First-principles data

r²SCAN on HSE06 geometries predicts that a Sb_{Al} center in α-alumina in R-3c, No. 167 (charge +1, spin 1/2, about C3 symmetry, nucleus: Al with 6 O at 1.81 to 1.98 Å, 2.93 Å from the atom with the most spin, mean of 3 alike) (remark: this charge is never the stable one; the isotropic part lacks core polarization) has an a_iso(²⁷Al) of -3.73 MHz and a ²⁷Al anisotropic hyperfine constant b (A∥ = a + 2b) of 0.36 MHz.
r²SCAN on HSE06 geometries predicts that a Mg_{Al} center in aluminum nitride (charge 0, spin 1/2, about C3v symmetry, nucleus: Al with 4 N at 1.87 to 1.91 Å, 1.91 Å from the atom with the most spin, mean of 3 alike) (remark: the isotropic part lacks core polarization) has an a_iso(²⁷Al) of -22.5 MHz and a ²⁷Al anisotropic hyperfine constant b (A∥ = a + 2b) of 0.70 MHz.